First-principles data

When the Ti-O pair (Ti_Si–O_i) in 4H-SiC (P63mc) (4H polytype, charge -1, spin 1/2, on the quasi-cubic site of Si, about Cs symmetry, nucleus: C with 4 Si at 1.86 to 1.90 Å, 4.68 Å from the atom with the most spin, mean of 2 alike) is calculated with HSE06 (remark: this charge is never the stable one; sensitive to the k-mesh), the ¹³C hyperfine tensor eigenvalue with the smallest absolute value is 21.6 MHz, the intermediate-magnitude principal value of the ¹³C hyperfine tensor is 21.8 MHz, the ¹³C hyperfine tensor eigenvalue with the largest absolute value is 24.4 MHz and the core contribution to A_iso(¹³C) is -0.28 MHz. When the As-Mg pair (AsC–MgC) in cubic diamond (C) (charge 0, spin 1/2, about C3v symmetry, nucleus: C with 3 C at 1.52 to 1.53 Å and 1 As at 1.83 Å, 1.83 Å from the atom with the most spin, mean of 3 alike) is calculated with HSE06, the ¹³C hyperfine tensor eigenvalue with the smallest absolute value is 7.38 MHz, the intermediate-magnitude principal value of the ¹³C hyperfine tensor is 7.79 MHz, the ¹³C hyperfine tensor eigenvalue with the largest absolute value is 15.7 MHz and the core contribution to A_iso(¹³C) is -2.07 MHz.